Computed values

non-crystalline InGaZnO4, O atom (bonded to 1 Ga and 2 Zn; 2.82 Å from the defect) at an O vacancy (charge 0; the missing O was bonded to 1 In, 1 Ga and 1 Zn; nearest metals In at 1.4 Å, Ga at 1.6 Å, Zn at 2.3 Å, Zn at 2.8 Å and Zn at 3.0 Å)
functional: HSE06 on r2SCAN geometries
remark: such values missed their lab check; a learned potential made the glass
¹⁷O quadrupole coupling C_Q (eQV_zz/h): 3.08 MHz

non-crystalline In–Ga–Zn oxide with [In]:[Ga]:[Zn] = 1:3:2, O atom (of a hydroxyl; neighbours Ga at 1.95 Å (which has 3 O), In at 2.15 Å (6 O); H at 0.988 Å; 0.99 Å from the defect) at interstitial H (charge -1; as a hydroxyl; nearest metals Ga at 2.4 Å, In at 2.7 Å, In at 2.8 Å, Ga at 3.1 Å and Zn at 3.4 Å)
functional: LAK on r2SCAN geometries
remark: such values missed their lab check; a learned potential made the glass; metals trap two of the electrons, and in HSE06 such forms are almost never as stable as charge +1
¹⁷O quadrupole coupling C_Q (eQV_zz/h): 5.67 MHz
asymmetry ηQ of the quadrupole coupling tensor: 0.88

non-crystalline In2O3, O atom (bonded to 4 In at 2.07 to 2.26 Å), defect-free, quenched sample 4
functional: r2SCAN with semicore states
remark: such values missed their lab check; a learned potential made the glass
¹⁷O quadrupole coupling C_Q (eQV_zz/h): -1.84 MHz

amorphous In-Ga-Zn oxide (In:Ga:Zn = 3:1:1), O atom (bonded to 2 In and 1 Zn; 3.41 Å from the defect) at interstitial H (charge +1; as a hydroxyl; nearest metals Ga at 2.5 Å, Zn at 2.6 Å, In at 2.7 Å, In at 2.9 Å and In at 3.1 Å)
functional: DFT-r2SCAN
remark: such values missed their lab check; a learned potential made the glass
¹⁷O quadrupole coupling C_Q (eQV_zz/h): 4.58 MHz
asymmetry ηQ of the quadrupole coupling tensor: 0.71

non-crystalline In–Ga–Zn oxide with [In]:[Ga]:[Zn] = 5:1:3, O atom (bonded to 2 In and 2 Zn; 2.88 Å from the defect) at an O vacancy (charge 0; the missing O was bonded to 3 In and 1 Zn; nearest metals In at 1.7 Å, In at 1.8 Å, In at 2.7 Å, Zn at 2.7 Å and In at 3.6 Å)
functional: HSE06 on r2SCAN geometries
remark: such values missed their lab check; a learned potential made the glass
¹⁷O quadrupole coupling C_Q (eQV_zz/h): 3.03 MHz

amorphous In-Ga-Zn oxide (In:Ga:Zn = 5:1:6), O atom (bonded to 2 In and 2 Zn; 2.83 Å from the defect) at interstitial H (charge -1; as a hydroxyl; nearest metals Zn at 2.4 Å, Zn at 2.5 Å, In at 2.6 Å, In at 2.6 Å and In at 3.1 Å)
functional: HSE06 on r2SCAN geometries
remark: such values missed their lab check; a learned potential made the glass; it may ionize in a larger cell; metals trap two of the electrons, and in HSE06 such forms are almost never as stable as charge +1; includes a lasting rearrangement of the glass
¹⁷O quadrupole coupling C_Q (eQV_zz/h): -3.94 MHz

amorphous In-Zn-O with In:Zn = 1:1, O atom (bonded to 3 In and 1 Zn; 3.42 Å from the defect) at interstitial H (charge -1; as a hydroxyl; nearest metals Zn at 2.4 Å, Zn at 2.5 Å, In at 2.5 Å, In at 2.6 Å and In at 2.7 Å)
functional: DFT-r2SCAN
remark: such values missed their lab check; a learned potential made the glass; it may ionize in a larger cell; metals trap two of the electrons, and in HSE06 such forms are almost never as stable as charge +1; includes a lasting rearrangement of the glass
¹⁷O quadrupole coupling C_Q (eQV_zz/h): 3.46 MHz
asymmetry ηQ of the quadrupole coupling tensor: 0.66

amorphous Ga-Zn-O with Ga:Zn = 2:1, O atom (bonded to 2 Ga and 1 Zn; 3.80 Å from the defect) at an O vacancy (charge 0; the missing O was bonded to 1 Ga and 2 Zn; nearest metals Zn at 1.3 Å, Ga at 1.8 Å, Zn at 2.8 Å, Ga at 3.0 Å and Zn at 3.1 Å)
functional: DFT-r2SCAN
remark: such values missed their lab check; a learned potential made the glass; includes a lasting rearrangement of the glass
¹⁷O quadrupole coupling C_Q (eQV_zz/h): 4.67 MHz
asymmetry ηQ of the quadrupole coupling tensor: 0.36

non-crystalline In–Ga–Zn oxide with [In]:[Ga]:[Zn] = 4:2:3, O atom (bonded to 1 In, 1 Ga and 1 Zn at 1.84 to 2.16 Å), defect-free, quenched sample 3
functional: LAK on r2SCAN geometries
remark: such values missed their lab check; a learned potential made the glass
¹⁷O quadrupole coupling C_Q (eQV_zz/h): 4.92 MHz

non-crystalline In–Ga–Zn oxide with [In]:[Ga]:[Zn] = 2:1:1, O atom (bonded to 2 In and 1 Ga; 2.85 Å from the defect) at an O vacancy holding one H (charge -1; as H on metal; the missing O was bonded to 3 In and 1 Ga; nearest metals In at 1.8 Å, In at 2.4 Å, Ga at 2.6 Å, In at 3.5 Å and In at 3.6 Å)
functional: DFT-r2SCAN
remark: such values missed their lab check; a learned potential made the glass; it may ionize in a larger cell; metals trap two of the electrons, and in HSE06 such forms are almost never as stable as charge +1; includes a lasting rearrangement of the glass
¹⁷O quadrupole coupling C_Q (eQV_zz/h): 4.91 MHz
asymmetry ηQ of the quadrupole coupling tensor: 0.31

non-crystalline In–Ga–Zn oxide with [In]:[Ga]:[Zn] = 1:3:6, O atom (bonded to 1 Ga and 3 Zn; 2.95 Å from the defect) at an O vacancy (charge 0; the missing O was bonded to 1 In and 2 Zn; nearest metals Zn at 1.6 Å, Zn at 1.7 Å, In at 1.9 Å, Zn at 3.0 Å and Zn at 3.0 Å)
functional: HSE06 on r2SCAN geometries
remark: such values missed their lab check; a learned potential made the glass
¹⁷O quadrupole coupling C_Q (eQV_zz/h): 2.23 MHz

non-crystalline In–Ga–Zn oxide with [In]:[Ga]:[Zn] = 3:1:2, O atom (neighbours Ga at 1.90 Å (which has 4 O), Zn at 2.11 Å (4 O), In at 2.25 Å (5 O), In at 2.26 Å (6 O); 2.52 Å from the defect) at an O vacancy holding one H (charge -1; as H on metal; the missing O was bonded to 2 In, 1 Ga and 1 Zn; nearest metals Zn at 1.9 Å, Ga at 2.0 Å, In at 2.1 Å, In at 2.4 Å and Ga at 3.4 Å)
functional: HSE06 on r2SCAN geometries
remark: such values missed their lab check; a learned potential made the glass; it may ionize in a larger cell; metals trap two of the electrons, and in HSE06 such forms are almost never as stable as charge +1
¹⁷O quadrupole coupling C_Q (eQV_zz/h): 1.42 MHz
asymmetry ηQ of the quadrupole coupling tensor: 0.89